First-principles data

## Lu-doped polar orthorhombic Hf0.5Zr0.5O2 (Pca2₁) with Lu on 6.25% of cation sites and charge-compensating vacancies on 1.56% of O sites, (001) film, -2% epitaxial strain, one Hf15Zr15Lu2O63 SQS supercell
r2SCAN+rVV10 results
remark: not checked against measurements
mean static dielectric constant at fixed strain: 21.3
ε⊥ (static, normal to the film plane, fixed strain): 23.6
mean high-frequency relative permittivity: 4.84
εaa(0) at fixed strain, a being the long axis: 18.4
ε22^S (static): 21.7
εcc(0) at fixed strain, c being the polar axis: 23.6